cubic AlSb, aluminum-site vanadium, substituted fraction x = 1/16 | r2SCAN+rVV10 | substitution energy 1.3 eV
SrZrGeO5 (space group C2/c), Bi substituting for Zr, 1 in 4 | r²SCAN | substitution energy 8.6 eV
NTi$_{6}$ (space group P-31m), nitrogen-site oxygen (ON), substituted fraction x = 1/4 | GGA-PBEsol | substitution energy -1.8 eV
Be$_{2}$CuGaS$_{4}$ (space group I-42m), gallium-site tin (SnGa), substituted fraction x = 1/4 | GAM | substitution energy 2.2 eV
spinel Ga$_{2}$O$_{4}$Zn (space group Fd-3m), gallium-site lead (PbGa), substituted fraction x = 1/8 | HSE (remark: doubtful: it includes the strain energy of another functional's geometry) | substitution energy 5.2 eV
CCoLa$_{2}$Pd (space group P4/mmm), palladium-site zinc (ZnPd), substituted fraction x = 1/6 | r2SCAN+rVV10 | substitution energy 0.9 eV
TaMo2CrN2 (space group P4mm), Pb substituting for Ta, 1 in 4 | r²SCAN (remark: doubtful: it includes the strain energy of another functional's geometry) | substitution energy 6.7 eV
Cl$_{6}$MnNa$_{2}$Pb (space group R3), chlorine-site selenium (SeCl) (site 1 of 2), substituted fraction x = 1/24 | GGA-PBEsol | substitution energy 2.2 eV
ordered InAs$_{0.75}$Sb$_{0.25}$ (space group P-4m2), arsenic-site tin (SnAs) (site 2 of 2), substituted fraction x = 1/12 | r2SCAN+D3(BJ) | substitution energy 1.5 eV
ilmenite-type LiNbO3 (space group R-3), Fe substituting for Li, 1 in 8 | GGA-PBEsol | substitution energy 3.8 eV
Al$_{4}$In$_{2}$N$_{3}$P$_{3}$ (space group P1), indium-site cadmium (CdIn) (site 1 of 2), substituted fraction x = 1/4 | HSE | substitution energy 0.3 eV
As$_{7}$Ga$_{6}$In (space group R3), arsenic-site carbon (CAs) (site 2 of 3), substituted fraction x = 1/14 | GGA-PBEsol | substitution energy 2.5 eV
PtSbTe (space group P2$_{1}$3), platinum-site bismuth (BiPt), substituted fraction x = 1/8 | HSE | substitution energy 2.5 eV
AsNi$_{2}$PRh$_{2}$ (space group P4mm), rhodium-site platinum (PtRh) (next to 1 P), substituted fraction x = 1/8 | r²SCAN | substitution energy 0.9 eV
Pb2STe (space group Pmc21), Bi substituting for Pb (6-fold site), 1 in 16 | PET-OMat-S (machine-learned potential) (remark: doubtful: it relaxed to a cell whose proportions differ from the given one's by over 8%) | substitution energy 0.8 eV
Al$_{8}$LaSc$_{3}$ (space group P3m1), scandium-site hafnium (HfSc) (next to 12 Al, 1 La and 3 Sc), substituted fraction x = 1/9 | GGA-PBEsol | substitution energy 0.2 eV
Ga$_{7}$Te$_{10}$ (space group R32), gallium-site copper (CuGa) (site 2 of 3), substituted fraction x = 1/14 | r²SCAN | substitution energy 0.8 eV
S$_{2}$Ti (space group I4$_{1}$/amd), titanium-site iron (FeTi), substituted fraction x = 1/8 | PET-OMat-S (machine-learned potential) | substitution energy 3.3 eV
CoFeMn$_{2}$N$_{4}$ (space group I-4), cobalt-site cadmium (CdCo), substituted fraction x = 1/4 | LDA (remark: doubtful: it includes the strain energy of another functional's geometry) | substitution energy 2.5 eV
Hf2Zr3S7Se3, V substituting for Hf (next to 2 S and 4 Se) in a sheet, 1 in 4 | HSE | substitution energy 2.4 eV
chalcopyrite As$_{2}$SnZn, tin-site magnesium (MgSn), substituted fraction x = 1/8 | GGA-PBEsol | substitution energy 0.4 eV
Ga$_{4}$In$_{7}$Sr$_{3}$ (space group P-1), indium-site mercury (HgIn) (5-fold site), substituted fraction x = 1/14 | PET-MAD-S 1.6 (machine-learned potential) | substitution energy 0.0 eV
C$_{4}$Ta$_{3}$Ti$_{3}$V$_{2}$ (space group P3m1), tantalum-site molybdenum (Mo$_\text{Ta}$) (site 2 of 3), substituted fraction x = 1/12 | PET-OMat-S (machine-learned potential) | substitution energy 1.1 eV
Na$_{2}$S$_{6}$Sn$_{2}$Zn (space group Fdd2), sodium-site mercury (HgNa), substituted fraction x = 1/8 | r2SCAN+rVV10 | substitution energy 3.1 eV
eulytine (Bi$_{4}$O$_{12}$Si$_{3}$), bismuth-site zinc (ZnBi), substituted fraction x = 1/8 | r2SCAN+rVV10 | substitution energy 2.4 eV
AsGa$_{4}$In$_{4}$P$_{7}$ (space group Cm), indium-site lead (PbIn) (site 1 of 4), substituted fraction x = 1/12 | r2SCAN+rVV10 (remark: doubtful) | substitution energy 1.9 eV
Mg2OS (space group Pmmn), Po substituting for S, 1 in 8 | r²SCAN | substitution energy 3.1 eV
ordered Ga$_{0.75}$Al$_{0.25}$As (space group P2$_{1}$), gallium-site cadmium (CdGa) (site 3 of 3), substituted fraction x = 1/12 | r²SCAN | substitution energy 0.8 eV
Ag$_{4}$AlBa$_{2}$Ga$_{3}$ (space group C222), silver-site copper (CuAg) (site 1 of 3), substituted fraction x = 1/12 | r²SCAN (remark: doubtful: it includes the strain energy of another functional's geometry) | substitution energy 0.1 eV
Mo$_{2}$Sb$_{3}$ (space group C2/m), antimony-site cadmium (CdSb) (site 3 of 3), substituted fraction x = 1/18 | PET-OMat-S (machine-learned potential) | substitution energy 1.2 eV
ScPdGe (space group P31m), Si substituting for Ge (next to 6 Pd and 3 Sc), 1 in 9 | PET-MAD-S 1.6 (machine-learned potential) | substitution energy -0.3 eV
BIr$_{6}$Ti$_{2}$ (space group Fm-3m), titanium-site niobium (NbTi), substituted fraction x = 1/8 | HSE | substitution energy 0.9 eV